Computed values

When migration of the Zr_Ta–Vac_Ta pair in body-centered cubic Ta (path: the lowest for long-range travel) is calculated with RPBE, the activation energy for migration is 0.77 eV.
We ran optB86b-vdW on r2SCAN geometries on In migration by the interstitial mechanism in NbC (Fm-3m) (remark: not checked against measurements) and found that its E_m (3D) is 3.70 eV, its transition-state solution energy of In, highest saddle, vs. elemental bulk In is 14.50 eV, its energy of the true interstitial relative to the lowest-energy configuration, in which it occupies a host site is 2.09 eV and its diffusion barrier between interstitial sites, excluding paths that rest on a host atom's site is 1.61 eV.
We ran RPBE on diffusion of the pair of substitutional In and a vacancy on Al sites along the Σ5 (210)[001] symmetric tilt grain boundary in L12 Al3Sc (remark: not checked against measurements) and found that its E_m along [001] is 0.97 eV, its E_m along [12̄0] is 1.00 eV, its excess migration barrier over bulk for the easiest direction is -0.01 eV and its migration barrier in the easiest direction minus the bulk's, plus the segregation energy is -1.18 eV.
We ran RPBE on r2SCAN geometries on Ta migration by the vacancy mechanism in NbB2 (P6/mmm) (on Nb's site, paired with a vacancy of Nb) (remark: not checked against measurements; activation energies built on it missed their lab check) and found that its barrier to migration parallel to the (001) plane is 6.10 eV, its upper bound on the migration barrier for three-dimensional diffusion is 8.12 eV and its peak energy of the highest impurity–vacancy exchange step, measured from the most strongly bound impurity–vacancy pair is 6.10 eV.
When Ni migration by the vacancy mechanism in ZrC (Fm-3m) (on C's site, paired with a vacancy of C) is calculated with DFT (r2SCAN) (remark: not checked against measurements; activation energies built on it missed their lab check), the E_m (3D) is 2.69 eV and the peak energy of the highest impurity–vacancy exchange step, measured from the most strongly bound impurity–vacancy pair is 0.87 eV.
When Be diffusion by exchange with a vacancy in TaN (P6̄2m) (on the Ta sublattice, in a pair with one Ta vacancy) is calculated with DFT (r2SCAN) (remark: not checked against measurements; activation energies built on it missed their lab check), the E_m along [001] is 4.74 eV, the upper bound on the migration barrier for three-dimensional diffusion is 4.76 eV and the peak energy of the highest impurity–vacancy exchange step, measured from the most strongly bound impurity–vacancy pair is 2.67 eV.
We ran PBEsol on r2SCAN geometries on Fe diffusion by exchange with a vacancy in IrO₂ (P4₂/mnm) (on the Ir sublattice, in a pair with one Ir vacancy) (remark: not checked against measurements; a saddle isn't fully relaxed; a lower path may be missing; activation energies built on it missed their lab check) and found that its E_m (3D) is 3.95 eV and its peak energy of the highest impurity–vacancy exchange step, measured from the most strongly bound impurity–vacancy pair is 2.19 eV.
We ran DFT (r2SCAN) on diffusion of the interstitial O in bulk C11b MoSi2 (remark: not checked against measurements) and found that its diffusion barrier is 0.86 eV.
When Re diffusion by exchange with a vacancy in Ta₂AlC (P6₃/mmc) (on the Al sublattice, in a pair with one Al vacancy) is calculated with DFT (r2SCAN) (remark: not checked against measurements; activation energies built on it missed their lab check), the barrier to migration parallel to the (001) plane is 1.46 eV and the peak energy of the highest impurity–vacancy exchange step, measured from the most strongly bound impurity–vacancy pair is 1.46 eV.
We ran RPBE on diffusion of the interstitial C along the Σ9 (221)[1-10] symmetric tilt grain boundary in CsCl-type NiAl (remark: not checked against measurements) and found that its E_m along [11̄0] is 0.60 eV, its E_m along [114̄] is 0.88 eV, its excess migration barrier over bulk for the easiest direction is 0.19 eV and its migration barrier in the easiest direction minus the bulk's, plus the segregation energy is -0.78 eV.
When diffusion of the pair of substitutional C and a vacancy on Si sites along the (101) twin boundary in MnP-type NiSi is calculated with RPBE (remark: not checked against measurements), the E_m along [010] is 0.81 eV, the E_m along [1̄01] is 1.37 eV, the excess migration barrier over bulk for the easiest direction is 0.05 eV and the migration barrier in the easiest direction minus the bulk's, plus the segregation energy is -0.18 eV.
We ran PBEsol on r2SCAN geometries on La diffusion by exchange with a vacancy in TiB₂ (P6/mmm) (on the Ti sublattice, in a pair with one Ti vacancy) (remark: not checked against measurements; activation energies built on it missed their lab check) and found that its barrier to migration parallel to the (001) plane is 5.95 eV, its upper bound on the migration barrier for three-dimensional diffusion is 8.38 eV and its peak energy of the highest impurity–vacancy exchange step, measured from the most strongly bound impurity–vacancy pair is 2.33 eV.
We ran hybrid DFT (HSE06) on migration of the S_O–Vac_O pair in zircon (ZrSiO₄) (path: the lowest for long-range travel, charge +2) (remark: not checked against measurements) and found that its activation energy for migration is 2.54 eV, its ΔV_m (> 0 if the migration barrier rises under compression) is 5.2 Å³, its ∂E_m/∂ε_biax in the (001) plane, tensile strain positive is -27 meV/%, its lower limit over orientations of the slope of hopping barrier versus tensile strain, uniaxial loading along [100] is -149 meV/% and its upper limit over orientations of the slope of hopping barrier versus tensile strain, uniaxial loading along [100] is 123 meV/%.
We ran optB86b-vdW on r2SCAN geometries on Ge migration by the interstitial mechanism in Ta2C (P-3m1) (remark: not checked against measurements) and found that its barrier to migration parallel to the (001) plane is 3.50 eV, its upper bound on the migration barrier for three-dimensional diffusion is 4.55 eV, its transition-state solution energy of Ge, highest saddle, vs. elemental bulk Ge is 7.99 eV, its energy of the true interstitial relative to the lowest-energy configuration, in which it occupies a host site is 0.38 eV and its diffusion barrier between interstitial sites, excluding paths that rest on a host atom's site is 3.12 eV.
When Mn migration by the vacancy mechanism in Ni2Si (Pnma) (on Ni's site, paired with a vacancy of Ni, axes b < a < c) is calculated with RPBE on r2SCAN geometries (remark: not checked against measurements; activation energies built on it missed their lab check), the E_m along [010] is 1.30 eV, the upper limit of the migration energy within the (100) plane is 1.38 eV, the upper bound on the migration barrier for three-dimensional diffusion is 1.46 eV and the peak energy of the highest impurity–vacancy exchange step, measured from the most strongly bound impurity–vacancy pair is 1.43 eV.
When La diffusion by exchange with a vacancy in HfB₂ (P6/mmm) (on the Hf sublattice, in a pair with one Hf vacancy) is calculated with DFT (r2SCAN) (remark: not checked against measurements; activation energies built on it missed their lab check), the barrier to migration parallel to the (001) plane is 6.29 eV, the upper bound on the migration barrier for three-dimensional diffusion is 9.76 eV and the peak energy of the highest impurity–vacancy exchange step, measured from the most strongly bound impurity–vacancy pair is 3.44 eV.
We ran RPBE on diffusion of the pair of substitutional S and a vacancy on Ti sites in bulk C54 TiSi2 (remark: not checked against measurements; the defect's lowest form includes an antisite, and might come apart; a path might leave an antisite behind) and found that its diffusion barrier is 2.61 eV.
When W diffusion by exchange with a vacancy in ScAl (Pm3̄m) (on the Al sublattice, in a pair with one Al vacancy) is calculated with RPBE on r2SCAN geometries (remark: not checked against measurements; the whole cell distorts, so it may depend on the cell's size; an upper bound; activation energies built on it missed their lab check), the E_m (3D) is 2.63 eV and the peak energy of the highest impurity–vacancy exchange step, measured from the most strongly bound impurity–vacancy pair is 2.51 eV.
When Mn diffusion by exchange with a vacancy in RuSi (Pm3̄m) (on the Si sublattice, in a pair with one Si vacancy) is calculated with PBEsol on r2SCAN geometries (remark: not checked against measurements; activation energies built on it missed their lab check), the E_m (3D) is 3.28 eV and the peak energy of the highest impurity–vacancy exchange step, measured from the most strongly bound impurity–vacancy pair is 3.28 eV.
We ran PBEsol on r2SCAN geometries on interstitial Be (Beᵢ) diffusion in VN (P6̄m2) (remark: not checked against measurements) and found that its E_m (3D) is 5.11 eV and its transition-state solution energy of Be, highest saddle, vs. elemental bulk Be is 7.07 eV.
When diffusion of the interstitial H along the coincidence interface of RuAl(110) with Si-terminated 3C-SiC(111) (13:20 heterointerface supercell, azimuthal angle 16.1°, misfit strain of 0.8% and -1.3% accommodated in SiC) is calculated with DFT-PBEsol (remark: the same calculation in r2SCAN missed its lab check; an idealized interface), the E_m along [001] is 0.91 eV, the E_m along [11̄0] is 0.91 eV, the excess migration barrier over bulk for the easiest direction is 0.73 eV and the migration barrier in the easiest direction minus the bulk's, plus the segregation energy is 0.01 eV.
We ran optB86b-vdW on r2SCAN geometries on Sb migration by the interstitial mechanism in WSi2 (I4/mmm) (remark: not checked against measurements) and found that its barrier to migration parallel to the (001) plane is 2.80 eV and its upper bound on the migration barrier for three-dimensional diffusion is 3.74 eV.
We ran DFT-PBEsol on diffusion of the pair of substitutional Cl and a vacancy on Co sites along the Σ11 (113)[1-10] symmetric tilt grain boundary in fluorite CoSi2 (remark: not checked against measurements; a path might leave an antisite behind; a lower path may exist) and found that its E_m along [11̄0] is 3.53 eV, its E_m along [332̄] is 3.83 eV, its excess migration barrier over bulk for the easiest direction is 0.90 eV and its migration barrier in the easiest direction minus the bulk's, plus the segregation energy is -1.25 eV.
When interstitial Re (Reᵢ) diffusion in Nb₄N₃ (I4/mmm) is calculated with DFT (r2SCAN) (remark: not checked against measurements; a lower path may be missing), the barrier to migration parallel to the (001) plane is 2.64 eV, the E_m (3D) is 2.88 eV and the transition-state solution energy of Re, highest saddle, vs. elemental bulk Re is 9.95 eV.
When diffusion of the pair of substitutional S and a vacancy on Al sites along the coincidence interface of Al3Sc(111) with Ti(0001) (1:4 interface supercell, azimuthal rotation 0°, misfit strain of -1.6% and -1.6% taken up by Ti) is calculated with DFT-PBEsol (remark: the same calculation in r2SCAN missed its lab check; an idealized interface), the E_m along [101̄] is 1.33 eV, the E_m along [1̄21̄] is 1.33 eV, the excess migration barrier over bulk for the easiest direction is -0.02 eV and the migration barrier in the easiest direction minus the bulk's, plus the segregation energy is -0.86 eV.
When Bi diffusion by exchange with a vacancy in Al (Fm3̄m) (on the Al sublattice, in a pair with one Al vacancy) is calculated with DFT (r2SCAN) (remark: not checked against measurements), the E_m (3D) is 0.83 eV, the peak energy of the highest impurity–vacancy exchange step, measured from the most strongly bound impurity–vacancy pair is 0.26 eV and the solute–vacancy binding enthalpy at 0 K (positive when the pair is bound) is 0.53 eV.
When Ag diffusion by exchange with a vacancy in Ni₂Al₃ (P3̄m1) (on the Ni sublattice, in a pair with one Ni vacancy) is calculated with DFT (r2SCAN) (remark: not checked against measurements; the whole cell distorts, so it may depend on the cell's size; an upper bound; activation energies built on it missed their lab check), the E_m along [001] is 2.87 eV, the upper bound on the migration barrier for three-dimensional diffusion is 2.99 eV and the peak energy of the highest impurity–vacancy exchange step, measured from the most strongly bound impurity–vacancy pair is 2.25 eV.
We ran DFT-PBEsol on diffusion of the interstitial H along the coincidence interface of NiAl(110) with Si-terminated 3C-SiC(111) (10:14 heterointerface supercell, azimuthal angle 10.9°, misfit strain of 1.4% and -0.6% accommodated in SiC) (remark: the same calculation in r2SCAN missed its lab check; an idealized interface) and found that its E_m along [001] is 0.68 eV, its E_m along [11̄0] is 0.81 eV, its excess migration barrier over bulk for the easiest direction is 0.12 eV and its migration barrier in the easiest direction minus the bulk's, plus the segregation energy is -0.48 eV.
When Sb migration by the interstitial mechanism in IrSi (Pnma) (axes b < a < c) is calculated with RPBE on r2SCAN geometries (remark: not checked against measurements), the E_m along [010] is 2.54 eV, the E_m (3D) is 2.77 eV and the transition-state solution energy of Sb, highest saddle, vs. elemental bulk Sb is 5.37 eV.